Formula, Symmetry, Method, Result
Pr2Be2GeO7, "P-42_1m, #113", r²SCAN, ion-clamped dielectric constant 3.63; ionic contribution to the dielectric constant 7.38; optical refractive index 1.91; double refraction 0.046; below-bandgap Fresnel reflectance 0.097; electronic polarisability 16.0 Å³ per formula unit
MgCoF6, "R-3, #148", HSE06, ion-clamped dielectric constant 2.62; optical refractive index 1.62; double refraction 0.012; below-bandgap Fresnel reflectance 0.056; electronic polarisability 7.49 Å³ per formula unit